DFT results

Compound & Space group & Theory & Formation enthalpy [eV/atom] & experiment \\
\hline
MoPbTi$_{2}$ & #225 & r2SCAN & -0.02 & - \\
La$_{4}$P$_{3}$S & #65 & r2SCAN & -2.03 & - \\
Er$_{3}$Pr$_{2}$Se$_{6}$ & #12 & r²SCAN+rVV10 & -2.14 & - \\
cubic ZrO2 & Fm-3m & r²SCAN+rVV10 & -3.77 & ZrO2 (baddeleyite, P21/c): formation enthalpy -1100.6 kJ/mol, or -3.8022 eV/atom (298 K) \\